Calculations on the NH2⁺ + InH + 2e⁻ fragmentation channel of gas-phase InH(NH2) under electron impact with B2GP-PLYP-D3(BJ)//ωB97X-D3(BJ) (remark: not checked against measurements) yield a thermochemical threshold energy at 0 K of 12.69 eV.
Calculations on the gas-phase dissociative electron attachment e⁻ + SiH(NHtBu) → Si(NHtBu)⁻ + H with ωB97M-V//ωB97X-D3(BJ) (remark: not checked against measurements; a ground state's spin is unsure) yield a thermochemical threshold energy at 0 K of 3.28 eV.
With B2GP-PLYP-D3(BJ)//ωB97X-D3(BJ), we obtain for the AsH3⁺ + AlCl + 2e⁻ fragmentation channel of gas-phase AlCl(AsH3) under electron impact (remark: not checked against measurements) a thermochemical threshold energy at 0 K of 9.76 eV.
With CCSD(T)//ωB97X-D3(BJ), we obtain for Ga(SH)(g) + e⁻ → Ga(g) + SH⁻(g) (remark: not checked against measurements) a thermochemical threshold energy at 0 K of 1.29 eV.
Calculations on the gas-phase dissociative electron attachment e⁻ + pyridine → C5H4N (SMILES [c]1ccncc1) + H⁻ with B2GP-PLYP-D3(BJ)//ωB97X-D3(BJ) (remark: not checked against measurements) yield a thermochemical threshold energy at 0 K of 4.23 eV.
With PBE0-D3(BJ)//ωB97X-D3(BJ), we obtain for the gas-phase ion-pair formation e⁻ + Mo(MeCp)(CO)2 → Mo(MeCp)(CO)⁻ + CO⁺ + e⁻ (remark: not checked against measurements; a ground state's spin is unsure) a thermochemical threshold energy at 0 K of 15.45 eV.
Calculations on the W(NH2)2⁻ + O dissociation channel of electron attachment to an isolated WO(NH2)2 molecule with ωB97M-V//ωB97X-D3(BJ) (remark: not checked against measurements) yield a thermochemical threshold energy at 0 K of 7.17 eV.
Calculations on the gas-phase dissociative electron attachment e⁻ + WCl5(NCMe) → WCl5⁻ + MeCN (NCMe: acetonitrile) with B2GP-PLYP-D3(BJ)//ωB97X-D3(BJ) (remark: not checked against measurements) yield a thermochemical threshold energy at 0 K of -2.36 eV.
With PBE0-D3(BJ)//ωB97X-D3(BJ), we obtain for the gas-phase dissociative electron attachment e⁻ + Rh(C5Me5)(cod) → Rh(cod) + C5Me5⁻ (cod: 1,5-cyclooctadiene) (remark: not checked against measurements) a thermochemical threshold energy at 0 K of 2.63 eV.
With r2SCAN-D4//ωB97X-D3(BJ), we obtain for the gas-phase dissociative electron attachment e⁻ + SnH3Ph → SnH2Ph⁻ + H (remark: not checked against measurements) a thermochemical threshold energy at 0 K of 1.09 eV.
With B2GP-PLYP-D3(BJ)//ωB97X-D3(BJ), we obtain for the gas-phase ion-pair formation e⁻ + SiCl(NMe2)2 → SiCl(NMe2)⁺ + NMe2⁻ + e⁻ (remark: not checked against measurements) a thermochemical threshold energy at 0 K of 9.97 eV.
Calculations on the electron-impact fragmentation of RuI4 gas into the cation RuI3⁺ and the atomic anion I⁻ with r2SCAN-D4//ωB97X-D3(BJ) (remark: not checked against measurements; a ground state's spin is unsure) yield a thermochemical threshold energy at 0 K of 7.03 eV.
With CCSD(T)//ωB97X-D3(BJ), we obtain for the gas-phase ion-pair formation e⁻ + tBuCOOH → tBu⁺ + HOCO⁻ + e⁻ (parent molecule: pivalic acid) (remark: not checked against measurements) a thermochemical threshold energy at 0 K of 9.20 eV.
With PBE0-D3(BJ)//ωB97X-D3(BJ), we obtain for the NbO⁺ + OH⁻ channel in the electron-impact ion-pair dissociation of gas-phase NbO(OH) (remark: not checked against measurements) a thermochemical threshold energy at 0 K of 10.18 eV.
With CCSD(T)//ωB97X-D3(BJ), we obtain for the electron-impact fragmentation of RhHCl2 gas into the cation RhCl2⁺ and the atomic anion H⁻ (remark: not checked against measurements; a ground state's spin is unsure) a thermochemical threshold energy at 0 K of 11.78 eV.
With B2GP-PLYP-D3(BJ)//ωB97X-D3(BJ), we obtain for the gas-phase dissociative ionization e⁻ + GeEt2Cl2 → GeEtCl2⁺ + C2H5 + 2 e⁻ (remark: not checked against measurements) a thermochemical threshold energy at 0 K of 10.71 eV.
Calculations on the gas-phase dissociative electron attachment e⁻ + SnBrI3 → SnBrI2⁻ + I with PBE0-D3(BJ)//ωB97X-D3(BJ) (remark: not checked against measurements) yield a thermochemical threshold energy at 0 K of -1.55 eV.
Calculations on the gas-phase dissociative ionization e⁻ + MoO2MeCl → Mo(O)MeCl + O⁺ + 2 e⁻ with PBE0-D3(BJ)//ωB97X-D3(BJ) (remark: not checked against measurements) yield a thermochemical threshold energy at 0 K of 20.03 eV.
With ωB97M-V//ωB97X-D3(BJ), we obtain for the electron-impact fragmentation of SnH3I gas into the cation SnH3⁺ and the atomic anion I⁻ (remark: not checked against measurements) a thermochemical threshold energy at 0 K of 7.33 eV.
With ωB97M-V//ωB97X-D3(BJ), we obtain for the gas-phase dissociative ionization e⁻ + SnH2(OMe2) → SnH(OMe2)⁺ + H + 2 e⁻ (remark: not checked against measurements) a thermochemical threshold energy at 0 K of 8.70 eV.
Calculations on the gas-phase ion-pair formation e⁻ + SnCl3I → SnCl3⁺ + I⁻ + e⁻ with CCSD(T)//ωB97X-D3(BJ) (remark: not checked against measurements) yield a thermochemical threshold energy at 0 K of 8.14 eV.
Calculations on the gas-phase dissociative ionization e⁻ + BH2(NHtBu) → BH2 + NHtBu⁺ (rearranged) + 2 e⁻ with ωB97M-V//ωB97X-D3(BJ) (remark: not checked against measurements) yield a thermochemical threshold energy at 0 K of 10.81 eV.
With CCSD(T)//ωB97X-D3(BJ), we obtain for the gas-phase dissociative ionization e⁻ + AlMe(SiMe3) → Al(SiMe3) + CH3⁺ + 2 e⁻ (remark: not checked against measurements) a thermochemical threshold energy at 0 K of 11.96 eV.
Calculations on the PCl⁻ + Cl dissociation channel of electron attachment to an isolated PCl2 molecule with ωB97M-V//ωB97X-D3(BJ) (remark: not checked against measurements) yield a thermochemical threshold energy at 0 K of 2.22 eV.
With B2GP-PLYP-D3(BJ)//ωB97X-D3(BJ), we obtain for the gas-phase dissociative electron attachment e⁻ + InMe2(vinyl) → InMe2 + C2H3⁻ (remark: not checked against measurements) a thermochemical threshold energy at 0 K of 2.46 eV.
With CCSD(T)//ωB97X-D3(BJ), we obtain for the gas-phase dissociative ionization e⁻ + ZnMeBr → ZnBr + CH3⁺ + 2 e⁻ (remark: not checked against measurements) a thermochemical threshold energy at 0 K of 13.05 eV.
Calculations on the gas-phase dissociative ionization e⁻ + InCl2(OH2) → InCl2⁺ + H2O + 2 e⁻ with PBE0-D3(BJ)//ωB97X-D3(BJ) (remark: not checked against measurements) yield a thermochemical threshold energy at 0 K of 8.73 eV.
With B2GP-PLYP-D3(BJ)//ωB97X-D3(BJ), we obtain for the gas-phase ion-pair formation e⁻ + CoCp(PH3) → CoCp⁻ + PH3⁺ + e⁻ (remark: not checked against measurements; a structure keeps a stray imaginary mode) a thermochemical threshold energy at 0 K of 10.62 eV.
Calculations on the gas-phase dissociative ionization e⁻ + V(O)H3 → V(O)H2 + H⁺ + 2 e⁻ with B2GP-PLYP-D3(BJ)//ωB97X-D3(BJ) (remark: not checked against measurements) yield a thermochemical threshold energy at 0 K of 15.91 eV.
With ωB97M-V//ωB97X-D3(BJ), we obtain for the gas-phase dissociative ionization e⁻ + In(NEtMe)2 → In(NEtMe) + NEtMe⁺ (rearranged) + 2 e⁻ (remark: not checked against measurements) a thermochemical threshold energy at 0 K of 5.81 eV.
Calculations on the gas-phase dissociative ionization e⁻ + AlMe2(O2CH) → AlMe(O2CH) + CH3⁺ + 2 e⁻ with r2SCAN-D4//ωB97X-D3(BJ) (remark: not checked against measurements) yield a thermochemical threshold energy at 0 K of 13.57 eV.
With ωB97M-V//ωB97X-D3(BJ), we obtain for the gas-phase dissociative ionization e⁻ + SnCl2(NEtMe) → SnCl(NEtMe) + Cl⁺ + 2 e⁻ (remark: not checked against measurements) a thermochemical threshold energy at 0 K of 15.24 eV.